Computed values

Within HSEsol, an indium-site vacancy neighboring an interstitial hydrogen atom (V_{In}–H_{i}) in IGZO (P2/m) (with its cations ordered, in its lowest form at each charge) (remark: the supercell may bias an open shell's anisotropy; not checked against measurements) is found to have a slope of the formation energy with tensile biaxial strain in the (001) plane (charge -1, Fermi level at the valence band top) of 0 meV/% and a slope of the formation energy with tensile strain under uniaxial stress along [100] (charge -1, Fermi level at the valence band top) of 27 meV/%.

the reaction CCHCHC* → CHCHC* + C* on Si/Ti-terminated C54-TiSi2(131) (axes a < b < c) was studied in RPBE//rev-vdW-DF2 (remark: the saddle has no imaginary mode on a rigid slab; the barrier may be too low, as DFT didn't follow the whole path), where its activation barrier from the adsorbed reactant equals 1.71 eV.

Within r²SCAN, an O atom (bonded to 4 In at 2.12 to 2.34 Å) in amorphous indium gallium zinc oxide with an atomic ratio of In:Ga:Zn = 10:1:1 (defect-free, quenched sample 4) (remark: such values missed their lab check; a learned potential made the glass) is found to have a quadrupole coupling C_Q of ¹⁷O of 2.40 MHz and a field-gradient asymmetry η of 0.83.

Within a collision-limit estimate on PBE0-D3(BJ), the gas-phase reaction WO2(NEt2)2 → WO2(NEt2) + NEt2 (remark: not checked against measurements) is found to have a log10 of an upper bound on the high-pressure rate constant in s⁻¹ (200 °C) of -18.8, a log10 of an upper bound on the high-pressure rate constant in s⁻¹ (300 °C) of -11.9 and a log10 of an upper bound on the high-pressure rate constant in s⁻¹ (400 °C) of -7.0.

Within HSE06 ΔSCF on r2SCAN+rVV10 geometries, a C atom (in C4H12NO3Si; bonded to 3 H and N) of the adsorbed product of the step O-SiMe2(NMe2)* + O3 → O-SiMe2(NMeCH2-OOOH)* (earlier: SiMe2(NMe2)2 binds at O-H and loses NMe2 as HNMe2) on (101) surface of α-cristobalite SiO2 with a single-silanol density of 4.9 nm⁻² (coverage 0.61 per nm²) (remark: not checked against measurements; the product may have lower forms) is found to have a core-level C 1s binding-energy shift (relative to C bonded to 3 H and N in gaseous SiMe2(NMe2)2) of 0.55 eV.

Within HSE06 (partly with r2SCAN force constants) + T-matrix and Boltzmann transport, cadmium incorporated on the carbon sublattice (Cd_{C}) in 3C-silicon carbide (F-43m) (charge +1, 3 unpaired electrons, no free-carrier scattering, 1e20 defects/cm³) (remark: the same calculation in r2SCAN missed its lab check on dopants that give free carriers; the defect's scattering is probably a little low; leaves out scattering by the defect's spin or reorientation; may not be converged in the phonon mesh; from a small supercell, whose images affect the defect strongly) is found to have a reduction of the lattice thermal conductivity at 300 K of 66 % and an added thermal resistivity at 300 K of 3.6 m K/kW.

Within r²SCAN, an In atom (neighbours O at 2.09, 2.14, 2.16, 2.19 and 2.25 Å; nearest metal In at 3.24 Å; 4.52 Å from the defect) at an O vacancy (charge +1; the missing O was bonded to 1 In and 3 Zn; nearest metals In at 2.1 Å, Zn at 2.2 Å, Zn at 2.5 Å, Zn at 2.7 Å and Zn at 3.3 Å) in amorphous indium gallium zinc oxide with an atomic ratio of In:Ga:Zn = 3:1:1 (remark: not checked against measurements; a learned potential made the glass; it may ionize in a larger cell; this method's Ga and In couplings were 30 to 70% too small in two measured radicals; the isotropic part lacks core polarization; this form is never the stable one in HSE06) is found to have an isotropic ¹¹⁵In hyperfine coupling of 179 MHz, a principal ¹¹⁵In hyperfine value (smallest in size) of 178 MHz, a principal ¹¹⁵In hyperfine value (middle in size) of 179 MHz and a principal ¹¹⁵In hyperfine value (largest in size) of 182 MHz.

Within r2SCAN on HSE06 geometries, magnesium incorporated on the tin sublattice (Mg_{Sn}) in tetragonal rutile tin dioxide (charge 0, spin 1, about C2v symmetry, nucleus: Sn with 6 O at 2.03 to 2.08 Å, 3.58 Å from the atom with the most spin, mean of 4 alike) (remark: the isotropic part lacks core polarization) is found to have an isotropic ¹¹⁹Sn hyperfine coupling a of 21.9 MHz and an axial ¹¹⁹Sn hyperfine coupling b (A∥ = a + 2b) of -0.55 MHz.

Within r2SCAN+rVV10, a slab model of the cubic HfO2 (111) surface (Fm-3m, free-standing, 5 cation layers) (with 4 H2O taken up on each face per 44 Å² cell) (remark: not checked against measurements; the film left that phase as it relaxed, and what it became depends on the search; some molecules are loosely bound and turn easily; sensitive to the arrangement of H) is found to have a magnitude of the difference between its faces' vacuum levels of 0.06 eV.

An H atom (of a hydroxyl; nearest O at 0.992 and 1.72 Å; its O has Ga at 1.92 Å (which has 5 O), Zn at 2.07 Å (4 O), In at 2.52 Å (5 O)) at interstitial H (charge +1; as a hydroxyl; nearest metals Zn at 2.3 Å, Ga at 2.4 Å, Zn at 2.7 Å, In at 2.8 Å and Ga at 2.9 Å) in amorphous indium gallium zinc oxide with an atomic ratio of In:Ga:Zn = 3:1:2 was studied in r²SCAN (remark: such values missed their lab check, which had only other elements; a learned potential made the glass), where its quadrupole coupling C_Q of ²H equals 0.217 MHz and its field-gradient asymmetry η equals 0.04.

Within LAK on r2SCAN geometries, an O atom (bonded to 1 Ga and 3 Zn; 3.11 Å from the defect) at an O vacancy holding one H (charge +1; as H on metal; the missing O was bonded to 1 In, 1 Ga and 2 Zn; nearest metals Zn at 1.9 Å, Zn at 2.0 Å, Ga at 2.9 Å, Ga at 3.0 Å and In at 3.7 Å) in amorphous indium gallium zinc oxide with an atomic ratio of In:Ga:Zn = 4:2:3 (remark: such values missed their lab check; a learned potential made the glass; includes a lasting rearrangement of the glass) is found to have a quadrupole coupling C_Q of ¹⁷O of 4.65 MHz.

Within r2SCAN with HSE06 band edges, chlorine incorporated on the nitrogen sublattice (Cl_{N}) in boron nitride (F-43m) (remark: an unsure finite-size correction; such peaks were too low in GaN) is found to have an emission peak if radiative (hole capture at charge +1) of 3.59 eV.

Within r²SCAN, alumina (R-3c) (corundum-type structure, in shear on (0001) along [2-1-10], other stresses relaxed) is found to have a shortest Al-O distance (among the unstrained crystal's neighbours, at the highest stress) of 1.8 Å and a longest Al-O distance (among the unstrained crystal's neighbours, at the highest stress) of 2.37 Å.

Within r²SCAN, a substrate-free layer, 1.83 nm thick, parallel to the (111) plane of tungsten (Im-3m) (20 atomic layers, 300 K, current along [10-1], by projection on atomic spheres) is found to have a share of the ballistic conductance (layer 7 from the top) of 4.1 %, a share of the ballistic conductance (layer 8 from the top) of 4.2 %, a share of the ballistic conductance (layer 9 from the top) of 4.0 % and a share of the ballistic conductance (layer 10 from the top) of 3.8 %.

Within r2SCAN+rVV10, Hf(NEtMe)4 adsorbed on Si(111), with one H on each top Si atom (coverage 0.65 per nm², intact) is found to have a shortest nonbonded distance from adsorbate H to surface H of 2.20 Å and a largest change in Hf-N bond length on adsorption of 0.013 Å.

the gas-phase reaction Zr(CH3O)(MeCp)2(CH3) → Zr(MeCp)2(CH3) + CH3O was studied in a collision-limit estimate on r2SCAN-D4//PBE0-D3(BJ) with Lindemann falloff (remark: not checked against measurements), where its log10 of an upper bound on the rate constant in s⁻¹ (300 °C, in 100 Pa of N2) equals -17.5.

A Si dangling bond (backed by three Si, a model of the Pb1 centre) near the interface of SiO2 on Si(001) under 1.5% biaxial tension (1.1 Å into the Si from interface 1) was studied in HSE (remark: one site in one model; one charge is only metastable; this method failed its lab check), where its vertical level above valence band of Si (charge -1 to 0) equals 0.57 eV, its relaxation energy after the vertical transition (charge -1 to 0) equals 0.45 eV and its mass-weighted displacement ΔQ between the charge states (0/-1) equals 2.8 amu^½ Å.

the Ru(PF3)5 adsorbate on Ru(0001) was studied in rev-vdW-DF2, where its zero-point energy change on adsorption equals 0.01 eV, its net Bader charge on the adsorbate equals -0.12 e, its work function change on adsorption (one adsorbate per 1.59 nm²) equals -0.19 eV and its highest harmonic wavenumber of the adsorbate equals 904 cm-1.

An interstitial boron atom paired with a substitutional phosphorus atom on the copper site in copper (Fm-3m) (108-site supercell, 3.40 Å apart, sharing 3 host neighbours, B beside 6 Cu) was studied in RPBE on rescaled r2SCAN geometries (remark: not checked against measurements; the lone B has another site of nearly the same energy), where its binding energy (positive if they attract) equals -0.053 eV.

Within scalar-relativistic r2SCAN, an isolated neutral Sc–Ba atom pair (lowest electronic state found, head-on collision, by centre-of-mass energy) (remark: not checked against measurements) is found to have a distance of closest approach (at 1 eV) of 2.212 Å, a distance of closest approach (at 3 eV) of 2.022 Å, a distance of closest approach (at 10 eV) of 1.755 Å, a distance of closest approach (at 30 eV) of 1.474 Å, a distance of closest approach (at 100 eV) of 1.149 Å and a distance of closest approach (at 300 eV) of 0.873 Å.

Within RPBE//rev-vdW-DF2, the reaction Ni(CH2CHCH)* → Ni* + CH2CHCH* on Al/Ni-terminated NiAl(110) precovered with 6.4 Al(CH3) per nm² (0.94 nm² cell) (remark: the barrier may be far too high, as the path may not begin at the reactant's lowest pose; the saddle has no imaginary mode on a rigid slab; the barrier may be too low, as DFT didn't follow the whole path) is found to have an energy of the transition state less that on the clean surface, both relative to the gas of 1.33 eV.

Within HSE06 on r2SCAN geometries, an In atom (bonded to 6 O; 2.51 Å from the defect) at interstitial H (charge +1; as a hydroxyl; nearest metals In at 2.5 Å, In at 2.5 Å, In at 2.6 Å, In at 2.7 Å and In at 2.8 Å) in In2O3 with an amorphous structure (remark: such values missed their lab check, which had only other elements; a learned potential made the glass) is found to have a quadrupole coupling C_Q of ¹¹⁵In of -243 MHz.

the gas-phase dissociative ionization e⁻ + Si(allyl)(OMe)3 → Si(allyl)(OMe)2⁺ (rearranged) + OCH3 + 2 e⁻ was studied in r2SCAN-D4//ωB97X-D3(BJ) (remark: not checked against measurements), where its thermochemical threshold energy at 0 K equals 10.89 eV.

the reaction SiO* → O* + Si* on Mo(110) was studied in rev-vdW-DF2 (remark: this method missed its lab check), where its activation barrier from the adsorbed reactant equals 0.08 eV and its energy of the transition state relative to the gas-phase reactant equals -3.26 eV.

Within DLPNO-CCSD(T)/CBS//B3LYP-D4 plus ωB97M-V/SMD solvation with no outer waters, the aqueous equilibrium [Ru(H2O)6]²⁺ + C5H7O2⁻ ⇌ [Ru(C5H7O2)(H2O)4]⁺ + 2 H2O (ligand, in any protonation state: acetylacetonate) (remark: the same calculation in ωB97M-V/SMD missed its lab check; the method's mean absolute error on like measurements is 9.5 log units; a structure keeps a stray imaginary mode) is found to have a log10 of the binding constant at 25 °C of 20.0.

the first-order saddle point along the gas-phase silylation pathway from BBr3 + SiH4 to BBr2SiH3 + HBr (singlet path) was studied in ωB97X-D3(BJ), where its magnitude of the imaginary frequency equals 701 cm-1, its B-H distance (additional bond between the two reactants) equals 1.44 Å, its B-H Mayer bond order (additional bond between the two reactants) equals 0.23 and its total Hirshfeld charge on the first reactant's atoms equals -0.14 e.

the reaction HCOOH* → HCOO* + H* on Rh(111) precovered with 1.9 (Cp) per nm² (1.57 nm² cell) was studied in optB88-vdW//rev-vdW-DF2 (remark: the same calculation in rev-vdW-DF2 missed its lab check on clean surfaces' barriers; any barrier to entering the layer is left out), where its energy of the transition state relative to the gas-phase reactant equals -0.51 eV.

The etch step (*Ge)2(*GeH)Si(OH) + H2O(g) → (*Ge)2Si(OH)2 + *GeH2 (H2O breaking the Si-Ge dimer bond) on Si0.5Ge0.5(100)-(2×1):H (one H per dimer atom) (at the Si that starts bonded to O at 1.66, Ge at 2.39, Ge at 2.39 and Ge at 2.46 Å, whose 2.46 Å bond breaks, 1.22 nm² cell) was studied in HSE06-D3(BJ)//r2SCAN+rVV10 (remark: not checked against measurements; one random arrangement of the alloy), where its adsorption energy before reaction (negative if bound) equals -0.45 eV, its reaction energy (from the separated reactants to the product) equals -0.86 eV and its reaction energy (from the separated reactants to the product, at the best site found) equals -0.92 eV.

An O atom (bonded to 2 Si at 1.62 to 1.63 Å with an angle of 143°; 3.3 Å from the defect's centre; 1.0 Å into the amorphous SiO2 from the Si/SiO2 interface at the channel's lower face) at a Si dangling bond (backed by three Si) (charge +1; 1.0 Å into the Si from the Si/SiO2 interface at the channel's lower face) in a stack of HfO2/SiO2/Si(001) stack with Al doping in the dielectric was studied in HSE06 ΔSCF (remark: atoms' shifts narrowly missed their lab check; one small model of the interface), where its core-level O 1s binding-energy shift (relative to the mean line inside the amorphous SiO2 on the channel's upper face without the defect) equals -0.38 eV.

the gas-phase reaction InH2(tBu) → InH3 + Me2C=CH2 was studied in ωB97M-V//PBE0-D3(BJ) (remark: not checked against measurements), where its activation enthalpy at 298 K (one step) equals 150.1 kJ/mol, its Gibbs energy of activation at 298 K and 1 bar (one step) equals 155 kJ/mol, its Gibbs energy of activation at 500 K and 1 bar (one step) equals 158 kJ/mol and its Gibbs energy of activation at 700 K and 1 bar (one step) equals 161 kJ/mol.

Within TASK on r2SCAN geometries, the inclusion of four hexagonally stacked layers on (111) in AlP (F-43m) (both faces together, repeated every 51 Å) (remark: not checked against measurements; a shift away from the gap comes only from the repetition) is found to have a calculated band gap narrowing of 0.013 eV, a valence band edge relative to the perfect crystal's of 0.055 eV and a conduction band edge relative to the perfect crystal's of 0.042 eV.

Interstitial Cu in C (Fd-3m) (charge +1, no free-carrier scattering, 1e20 defects/cm³) was studied in r2SCAN + T-matrix and Boltzmann transport (remark: this method missed its lab check on dopants that give free carriers; may not be converged in the phonon mesh; rough, as a distortion around the defect is nearly unstable), where its lattice thermal conductivity at 300 K (with only the defect's force-constant change, as if it had no mass) equals 248 W/(m K).